Task: estimate the DFT-PBEsol result for Ba6Co2NiGe3 (space group Cm).
Answer: mean distance from Ni to its 3 nearest neighbours 2.468 Å and mean distance from Co to its 3 nearest neighbours 2.426 Å